Calculated properties

We ran r²SCAN+rVV10 with HSE06 band edges on P-3m1 PtSe2(0001) on P42/mnm SnO2(110), fit 2 (remark: this method failed a lab check: a barrier's change between two metals on one substrate) and found that its n-type Schottky barrier height is -0.239 eV and its p-type Schottky barrier height is 3.09 eV. When a film of Rh (100) on VRh3 (100), coincidence cell 2 is calculated with r²SCAN+rVV10, the separation work is 6.85 J/m2, the minimum interfacial distance is 2.61 Å and the work function difference (film minus the substrate) is 0.139 eV. When an Ag (111)/BiOCl (001) stack is calculated with r²SCAN+rVV10 (remark: this method failed a lab check: a work of adhesion's change between two substrates), the ideal work of separation (W_sep) is 0.430 J/m2, the metal–substrate work of adhesion W_a (not exceeding 2σ_metal) is 0.427 J/m2 and the contact angle is 131 degrees. We ran r²SCAN+rVV10 with HSE06 band edges on a Mo (100)/AlInN2 (010) [wurtzite (10-10)] stack (remark: this method failed a lab check: a barrier's change between two metals on one substrate) and found that its n-type Schottky barrier height is 0.627 eV and its p-type Schottky barrier height is 1.89 eV. When a film of ZrSe3 (001) on TaON (100) is calculated with r²SCAN+rVV10, the separation work is 0.317 J/m2, the minimum interfacial distance is 2.99 Å and the interface dipole is -0.334 eV. When a film of Cu2CdSnTe4 (001) on Mg3Sb2 (10-11) is calculated with r²SCAN+rVV10, the separation work is 0.550 J/m2, the minimum interfacial distance is 2.56 Å and the interface dipole is 0.746 eV. We ran r²SCAN+rVV10 with HSE06 band edges on C2/c Y2GeO5(20-1) on R-3m RbErO2(0001) (remark: 4f levels left out) and found that its valence band offset E_v(film) − E_v(substrate) is -4.48 eV and its conduction band offset E_c(film) − E_c(substrate) is -3.71 eV. We ran r²SCAN+rVV10 on a film of Si (100) on Sr2ZnN2 (001) and found that its separation work is 2.66 J/m2, its minimum interfacial distance is 1.73 Å and its interface dipole is 3.57 eV.